DFT results

crystal & symmetry & system & method & remark & result \\
\hline
CdBr$_{2}$ & R-3m & temp. 300 K & r2SCAN+rVV10 & - & 50% thermal conductivity accumulation frequency at 100 nm grain size 41 cm⁻¹; 90% thermal conductivity accumulation frequency at 100 nm grain size 91 cm⁻¹ \\
alpha-NaFeO2-type BiKSe$_{2}$ & - & - & r2SCAN+rVV10 & - & E_above_hull 0.0 meV per atom; cohesive energy 3.15 eV per atom; density 5.63 g cm⁻³; ΔE$_{f}$ with SOC -0.851 eV per atom \\
BiCa$_{2}$Ba$_{2}$SbSe & I4mm & - & r2SCAN+rVV10 & has imaginary modes & minimum phonon frequency (negative if imaginary) -68 cm⁻¹; largest phonon frequency in the Brillouin zone 349 cm⁻¹; maximum ω$_{LO}$(Γ) 349 cm⁻¹ \\
Ba2CoTeO6 & Fm-3m & at 300 K & r2SCAN+U & - & 50% thermal conductivity accumulation frequency at 100 nm grain size 87 cm⁻¹; 90% thermal conductivity accumulation frequency at 100 nm grain size 357 cm⁻¹ \\
ZnBaO$_{2}$ & P3$_{1}$21 & - & HSE06 hybrid DFT & - & ion-clamped dielectric constant 3.60; refractive index 1.90; birefringence Δn 0.009; below-gap reflectance 0.096; electronic part of the polarisability (α$_{el}$) 7.45 Å³ per formula unit \\
Bi$_{2}$Mg$_{2}$Eu & P-3m1 & - & HSE06 hybrid DFT & - & ion-clamped dielectric constant 11.5; refractive index 3.38; birefringence Δn 0.027; below-gap reflectance 0.296; electronic part of the polarisability (α$_{el}$) 28.5 Å³ per formula unit \\
La$_{2}$BaTe$_{4}$ & Cmcm & - & r2SCAN+rVV10 & has imaginary modes; without LO-TO splitting & highest Γ-point phonon frequency 161 cm⁻¹ \\
TiCoTeO$_{6}$ & P-31c & - & HSE06 hybrid DFT & - & ion-clamped dielectric constant 4.45; refractive index 2.11; birefringence Δn 0.279; below-gap reflectance 0.127; electronic part of the polarisability (α$_{el}$) 12.8 Å³ per formula unit \\